First-principles data

Ti6MnBi2 (P-62m) by r²SCAN → largest spin moment within a sphere 2.41 μB
Mn5(SO3)2(SO4)(OH)4·2H2O (P2_1/m) by r2SCAN+U shifted to the HSE06 gap → onset of direct absorption at 1 per μm 5.43 eV, calculated onset above band gap 0.63 eV, onset of direct absorption at 10 per μm 6.26 eV, direct absorption at 589 nm 0.00 per μm, efficiency of an ideal solar cell 0.5 μm thick by direct absorption 0.0 %
Co12P7 (P-6) by r²SCAN → largest spin moment within a sphere 1.11 μB
Ti3Nb (Amm2) by r²SCAN → plasma frequency 3.85 eV, rms Fermi velocity 2.99 ×10⁵ m/s, resistivity times mean free path 10.5 ×10⁻¹⁶ Ω m², lowest plasma frequency 3.02 eV, highest plasma frequency 4.84 eV, resistivity times mean free path along best axis 6.57 ×10⁻¹⁶ Ω m²
NiAu8Zn2 (C2/m) by r²SCAN → states at Fermi level with spin-orbit coupling 0.38 per eV per atom
ordered Sn0.5Ge0.5I2 (P2/m) by r2SCAN+rVV10 shifted to the HSE06 gap → refractive index at 589 nm (along a) 2.92, refractive index at 589 nm (along b) 3.08, refractive index at 589 nm (along c) 3.10
Ti2Fe3Si (P6_3/mmc) by r²SCAN → states at the Fermi level per eV per atom of its element (Ti 3d) 0.47, states at the Fermi level per eV per atom of its element (Fe 3d) 0.25, states at the Fermi level per eV per atom of its element (Si 3p) 0.15
SrCu3Hf4O12 (Im-3) by r²SCAN → sizes of spin moments (with spin-orbit coupling, Cu) 0.66 μB